Simulation summary

compound	method	remark	thermodynamic energy threshold E_thr at 0 K [eV]
Cl⁻ + MoCl₃(NH₂)⁺ ion-pair channel of gas-phase MoCl₄(NH₂) under electron impact	ωB97M-V//ωB97X-D3(BJ)	not checked against measurements	6.89
the gas-phase dissociative electron attachment e⁻ + ReH3 → ReH2⁻ + H	ωB97M-V//ωB97X-D3(BJ)	not checked against measurements; a ground state's spin is unsure	1.11
dissociative electron attachment to gas-phase MoCl₂I yielding MoClI⁻ + Cl	CCSD(T)//ωB97X-D3(BJ)	not checked against measurements	1.20
H⁻ + GeH₂Br⁺ ion-pair channel of gas-phase GeH₃Br under electron impact	B2GP-PLYP-D3(BJ)//ωB97X-D3(BJ)	not checked against measurements	10.72